r²SCAN gives ScGaN2 (space group P3m1) (+2% biaxial strain in the (0001) plane, other dimensions held) a mean electron effective mass of 0.20 m_e. PBE predicts that SnSiO4 (space group I41/amd) has a mean electron effective mass of 0.26 m_e. MS2 gives ordered Sc0.5Al0.5N (space group P-4m2, No. 115) a mean electron effective mass of 0.62 m_e. When unstrained ZnS (cubic, F-43m) is measured, the electron mass is 0.34 m_e. r²SCAN predicts that zinc-blende ZnS (space group F-43m, No. 216) (under biaxial strain of +3% in the (001) plane) has a mean electron effective mass of 0.19 m_e. r²SCAN+D3(BJ) gives MgZnO2 (space group P-6m2) (-2% biaxial strain in the (0001) plane) a mean electron effective mass of 0.28 m_e. revTPSS gives GaAl2BN4 (space group I-42m, No. 121) (under biaxial strain of +1.6% in the (100) plane, other dimensions fixed) a mean electron effective mass of 0.41 m_e. In the lab, unstrained CdS (phase not stated) shows an electron mass of 0.21 m_e (weighted average over directions). PBE gives zinc-blende CdS (space group F-43m, No. 216) (under biaxial strain of -2.25% in the (111) plane) a mean electron effective mass of 0.12 m_e. PBEsol gives LiN3 (space group R-3m, No. 166) a mean electron effective mass of 1.62 m_e. mBJ gives YScGaN3 (space group P3m1) (-2.25% biaxial strain in the (0001) plane, other dimensions held) a mean electron effective mass of 0.44 m_e. As measured, unstrained GaAs (F-43m) has an electron mass of 0.068 m_e (Γ valley). PBEsol gives GaAs (under biaxial strain of -4.5% in the (111) plane) a mean electron effective mass of 0.04 m_e. SCAN gives ordered AlP0.5Sb0.5 (space group P-4m2, No. 115) (under an applied pressure of 2 GPa) a mean electron effective mass of 0.26 m_e. SCAN predicts that CdZnS2 (space group P-4m2) has a mean electron effective mass of 0.17 m_e. Experimentally, BP (zincblende, F-43m) has an electron mass of 0.67 m_e (300 K). GFN1-xTB (tight binding) predicts that wurtzite BP has a mean electron effective mass of 0.55 m_e. PBEsol gives B1 MgSe a mean electron effective mass of 0.29 m_e. Measurements on GaSb (zinc blende, F-43m) at ambient pressure find an electron mass of 0.0405 m_e. WC gives zinc-blende GaSb (space group F-43m) (at 3 GPa) a mean electron effective mass of 0.02 m_e. PBEsol+D3(BJ) gives GaBPSb (space group P3m1, No. 156) a mean electron effective mass of 0.32 m_e. PBEsol predicts that SiS2 (space group P41212, No. 92) has a mean electron effective mass of 0.61 m_e. PBEsol gives BaMg2Sb2 (space group P-3m1) a mean electron effective mass of 0.32 m_e. PBEsol gives Cs2SiF6 (space group Fm-3m, No. 225) a mean electron effective mass of 0.50 m_e. In the lab, SiO2 (amorphous) shows an electron mass of 0.5 m_e (film, tunnelling effective mass, thermally grown thin oxide, Fowler-Nordheim tunnelling). PBEsol gives stishovite (SiO2) (space group P42/mnm, No. 136) (under an applied pressure of 4 GPa) a mean electron effective mass of 0.45 m_e. PBEsol predicts that Na2HgO2 (space group I4/mmm, No. 139) (remark: doubtful) has a mean electron effective mass of 0.67 m_e. vdW-DF gives ordered Al0.25Ga0.75N (space group P-43m, No. 215) a mean electron effective mass of 0.19 m_e. In the lab, CaO (phase not stated) shows an electron mass of 0.5 m_e (700 K, Hall mobility). PBEsol gives CaO a mean electron effective mass of 0.55 m_e. GLLB-SC gives BeCdSSe (space group P3m1, No. 156) (under biaxial strain of -2.25% in the (0001) plane, other dimensions fixed) a mean electron effective mass of 0.20 m_e.